Task: estimate the GGA-PBEsol result for PtPdRb$_{4}$Cl$_{8}$ (space group I4/mmm).
Answer: mixing energy relative to Rb$_{2}$PtCl$_{4}$ and Rb$_{2}$PdCl$_{4}$ in the P4/mmm structure -0.351 meV per atom